Simulation summary

According to HSE06@PBE, the (001) monoclinic Al₂O₇Si₂ surface [C2/c] (film 4.4 angstroms in thickness) has a theoretical electronic band gap of 5.57 eV.
At the DFT-PBEsol level, orthorhombic Cl₄GePb [Pmn2₁] shows a CBM effective mass of 0.71 m_e.
According to PET-OMat-S (machine-learned potential), monoclinic IrO₈V₃ [P2/m] (remark: doubtful: it relaxed to a cell whose proportions differ from the given one's by over 8%) has a Hill-averaged shear modulus GH of 103.7 GPa, a Young's modulus (Voigt–Reuss–Hill average) of 269.3 GPa and an ω_max(Γ) of the simulation cell of 803.5 1/cm.
According to DFT-PBE, a freestanding sheet of tin ditelluride has a D(E) averaged from about 0.4 eV below to about 0.4 eV above EF of 0.489 states/eV per atom.
According to rev-vdW-DF2, orthorhombic C₅NbTa₂V₂ [Immm] has a D(E) averaged from about 0.2 eV below to about 0.2 eV above EF of 0.461 states/eV per atom.
At the DFT-PBEsol level, Si on the As site (site 1 of 2) in monoclinic Al₂As₃Ga₂Sb [C2] (1 out of 12) (remark: doubtful) shows a net magnetic moment of the simulation cell (spin only) of 0.100 μB and a maximum site-projected spin moment of 0.013 μB.
At the DFT-r2SCAN level, monoclinic O₄TiV [Cm] (remark: doubtful: it includes the strain energy of another functional's geometry) shows a mixing energy relative to VO₂ and TiO₂ in the C2/m structure of 13.64 meV/atom.
According to TPSS, monoclinic Al₆BGa₄InSb₁₂ [Cm] (remark: doubtful: it includes the strain energy of another functional's geometry) has a mixing energy relative to InGa₂Al₃Sb₆ and BGa₂Al₃Sb₆ in the Cm structure of 3.435 meV/atom.